{"compound": "WSTe", "system": "point defect Nb(W) (6-fold site) in a sheet, substituted fraction x = 1/12", "method": "r²SCAN+D3(BJ)", "remark": "doubtful", "work function [eV]": 5.14}
{"compound": "(110)-oriented Cu2MoTi3 surface", "space_group": "P4/mmm", "system": "6.7 Å slab", "method": "PBEsol", "work function [eV]": 4.43}
{"compound": "(100)-oriented FeMnBaP2 surface", "space_group": "I-4m2", "system": "3.8 Å slab", "method": "HSE06", "work function [eV]": 3.81}
{"compound": "V5CoPt4", "space_group": "P4/mmm", "system": "(110) surface, 7.5 Å film", "method": "PBEsol", "work function [eV]": 4.85}